Calculated properties

| formula | system | theory | remark | infrared intensity (per cell, field normal to the surface) [km/mol] |
|---|---|---|---|---|
| low-cristobalite SiO<sub>2</sub>(101) (single-silanol coverage: 4.9 nm⁻²) | band of the O-H stretch of hydrogen-bonded OH bonded to Si (one mode per cell) at the reacting site after the step O-H* + Hf(NEt2)4 → O-Hf(NEt2)3* + HNEt2, supercell cross-section 1.6 nm² | PBEsol | not checked against measurements; the product may have lower forms | 830 |